Simulation summary

r²SCAN gives a rhodium-for-titanium substitution (Rh(Ti)) in tetragonal perovskite PbTiO3 (remark: the spin is unsure) a Rh local moment for q = 0 (PAW sphere) of 0.54 μB.